PBEsol+D3(BJ) predicts that C6N4 (P2_1/c) (biaxially strained by +1.6% in the (010) plane, cell otherwise fixed) has a theoretical E_g^dir of 2.153 eV.
GW (G0W0 from r2SCAN) gives B2SbAs (Cm) a theoretical E_g^dir of 1.321 eV.
HSE06+D3 predicts that C12H24N2S2 (P-1) has a theoretical E_g^dir of 3.188 eV.
r2SCAN+D3(BJ) predicts that C8H16N2O8S2 (P-1) (at 3 GPa) has a theoretical E_g^dir of 3.458 eV.